Computed values

Within HSE06 hybrid DFT, Ge on Si's site next to In on Si's site in diamond cubic Si (Fd-3m) (net spin 1 μB at charge 0 and 0 μB at charge -1) (remark: from an extrapolated curve; such values missed their lab check) is found to have an E(q = 0, R_eq of q = -1) − E(q = 0, R_eq of q = 0) of 0.11 eV and a HR factor, q = 0, starting at the q = -1 geometry of 4.9.

Within HISS, C on Si's site next to Hf on Si's site in β-Si3N4 (P63/m) (net spin 1 μB at charge +1 and 0 μB at charge 0, in a metastable form at charge +1) (remark: such values missed their lab check) is found to have an E(q = +1, R_eq of q = 0) − E(q = +1, R_eq of q = +1) of 0.96 eV, a HR factor, q = +1, starting at the q = 0 geometry of 25, a 1D effective phonon energy ħΩ, charge +1, +1/0 CCD of 32 meV, an E(q = 0, R_eq of q = +1) − E(q = 0, R_eq of q = 0) of 1.06 eV, a HR factor, q = 0, starting at the q = +1 geometry of 26 and a 1D effective phonon energy ħΩ, charge 0, +1/0 CCD of 35 meV.

An antimony dopant on an aluminum site in rhombohedral LAO (R-3c, no. 167) (net spin 0 μB at charge +2 and 1 μB at charge +1) was studied in DD-r²SCAN (remark: one charge is never the lowest (negative U); from an extrapolated curve; such values missed their lab check), where its E(q = +1, R_eq of q = +2) − E(q = +1, R_eq of q = +1) equals 1.75 eV and its HR factor, q = +1, starting at the q = +2 geometry equals 26.

The magnesium-hydrogen pair (Mg_Hf–H_i) in monoclinic hafnia (P21/c, no. 14) (net spin 0 μB at charge +1 and 1 μB at charge 0) was studied in DD-r²SCAN (remark: one charge is never the lowest (negative U); from an extrapolated curve; such values missed their lab check), where its E(q = +1, R_eq of q = 0) − E(q = +1, R_eq of q = +1) equals 3.29 eV and its E(q = 0, R_eq of q = +1) − E(q = 0, R_eq of q = 0) equals 4.44 eV.

Within r2SCAN meta-GGA, the hydrogen interstitial in zinc-blende aluminum arsenide (F-43m, no. 216) (net spin 0 μB at charge +1 and 1 μB at charge 0) (remark: a lower electronic state was found; one charge is never the lowest (negative U); such values missed their lab check) is found to have an E(q = +1, R_eq of q = 0) − E(q = +1, R_eq of q = +1) of 1.58 eV.

A mercury dopant on an aluminum site in alpha-aluminum oxide (net spin 1 μB at charge +2 and 2 μB at charge +1) was studied in HSE06 hybrid DFT (remark: such values missed their lab check), where its E(q = +2, R_eq of q = +1) − E(q = +2, R_eq of q = +2) equals 0.89 eV, its HR factor, q = +2, starting at the q = +1 geometry equals 15, its 1D effective phonon energy ħΩ, charge +2, +2/+1 CCD equals 43 meV, its E(q = +1, R_eq of q = +2) − E(q = +1, R_eq of q = +1) equals 1.11 eV, its HR factor, q = +1, starting at the q = +2 geometry equals 19 and its 1D effective phonon energy ħΩ, charge +1, +2/+1 CCD equals 46 meV.

Within r2SCAN meta-GGA, a copper dopant on a silicon site in sinoite (disilicon dinitride oxide) (net spin 4 μB at charge +1 and 3 μB at charge 0) (remark: one charge would lose its carrier to a band; from an extrapolated curve; such values missed their lab check) is found to have an E(q = +1, R_eq of q = 0) − E(q = +1, R_eq of q = +1) of 0.42 eV and a HR factor, q = +1, starting at the q = 0 geometry of 6.9.

The arsenic-hydrogen pair (As_Si–H_i) in 4H-silicon carbide (P63mc, no. 186) (on the quasi-cubic site of Si, net spin 0 μB at charge +2 and 1 μB at charge +1, in a metastable form at charge +2) was studied in HISS (remark: one charge is never the lowest (negative U); the pair isn't bound at some charges; such values missed their lab check), where its E(q = +2, R_eq of q = +1) − E(q = +2, R_eq of q = +2) equals 1.59 eV.